First-principles data

* Ca4SnS5 [I4/mmm]: DFT-HSE06 net spin moment 0.00 Bohr magnetons per atom
* Ti4NbC4N [C2/m]: DFT-r2SCAN net spin moment 0.00 Bohr magnetons per atom
* SbOCl [C2/m]: r²SCAN+D4 net spin moment 0.00 Bohr magnetons per atom
* Cu5Al4Si [C2/m]: DFT-r2SCAN net spin moment 0.00 Bohr magnetons per atom
* SrZn(CN2)2 [I-42d]: DFT-PBEsol net spin moment 0.00 Bohr magnetons per atom
* K3Cd16 [P4/nnc]: DFT-r2SCAN net spin moment 0.00 Bohr magnetons per atom
* HfTiH3 [C2/m]: DFT-r2SCAN net spin moment 0.00 Bohr magnetons per atom
* Zr5Ir3P [P63/mcm]: DFT-r2SCAN net spin moment 0.00 Bohr magnetons per atom
* Li2In3 [I41/amd]: DFT-r2SCAN net spin moment 0.00 Bohr magnetons per atom
* PtTlBi [F-43m]: DFT-PBEsol net spin moment 0.00 Bohr magnetons per atom
* K3Nb2V3O14 [P31m]: DFT-r2SCAN net spin moment 0.00 Bohr magnetons per atom
* CuGaSeS [Pmm2]: DFT-HSE06 net spin moment 0.00 Bohr magnetons per atom
* SiSeS [Cmmm]: DFT-HSE06 net spin moment 0.00 Bohr magnetons per atom
* Lu(H2PO2)3 [R-3]: DFT-PBEsol net spin moment 0.00 Bohr magnetons per atom
* Nd2TiO3S2 [Immm]: DFT-r2SCAN (remark: 4f moments left out) net spin moment 0.00 Bohr magnetons per atom
* IrPt2B3 [P-3m1]: DFT-r2SCAN net spin moment 0.00 Bohr magnetons per atom
* LaInS2 [R-3m]: optB86b-vdW net spin moment 0.00 Bohr magnetons per atom
* HIO [Pnma]: r²SCAN+rVV10 net spin moment 0.00 Bohr magnetons per atom
* Hg3(BO3)Cl [R3m]: r²SCAN+rVV10 net spin moment 0.00 Bohr magnetons per atom
* InNb2CS2 [P-3m1]: optB86b-vdW net spin moment 0.00 Bohr magnetons per atom
* InAl4Sb5 [Imm2]: r²SCAN+rVV10 net spin moment 0.00 Bohr magnetons per atom
* Zr3V2Si3C [P63/mcm]: DFT-r2SCAN net spin moment 0.00 Bohr magnetons per atom
* LuRh3Be2 [P6/mmm]: DFT-r2SCAN net spin moment 0.00 Bohr magnetons per atom
* RbAu5 [P6/mmm]: DFT-r2SCAN net spin moment 0.00 Bohr magnetons per atom